Simulation summary

| formula | symmetry | case | theory | lattice constant a [Å] | lattice constant c [Å] | density [g/cm³] | mean distance to the nearest neighbour [Å] | shortest distance from Y to its first shell of neighbours [Å] | longest distance from Y to its first shell of neighbours [Å] |
|---|---|---|---|---|---|---|---|---|---|
| AgYO2 | P63/mmc, hexagonal | under biaxial strain of +2.4% in the (0001) plane | DFT-PBE | 3.616 | 12.28 | 5.463 | 2.130 | 2.316 | 2.316 |